First-principles data

| Crystal | Space group | System | Method | Remark | Migration volume ΔVm along [001] [Å3] | ν* (Vineyard), ∥ c [THz] | Unstable-mode frequency (magnitude) at the saddle point for diffusion along [001] [THz] |
|---|---|---|---|---|---|---|---|
| Ru2Si | Pnma | interstitial Ru | r²SCAN | not checked against measurements; its lowest form is Ru on Si's site plus Si interstitial; the path runs obliquely to this direction | 1.4 | 19 | 1.6 |